Task: estimate the transition-state theory on rev-vdW-DF2//r2SCAN+rVV10 (no better than guessing on published processes) result for the initial uptake of tricarbonyl(trimethylenemethane)ruthenium after the inhibitor butylphosphonic acid (100 Pa; a full layer wherever it stays) on bare Ru(0001) versus amorphous HfO2 with 6.7 OH per nm² (precursor at 10 Pa) (remark: this method missed its lab check on sticking probabilities; first steps on ideal surfaces, not a film's selectivity; one patch of a glass that a learned potential made; this approach missed its lab check on selectivity; uptake on HfO2 may be too high; uptake on Ru(0001) is rough).
Answer: log10 of the uptake rate on Ru(0001) over that on HfO2 (150 °C) -43.6 and log10 of the uptake rate on Ru(0001) over that on HfO2 (250 °C) -35.4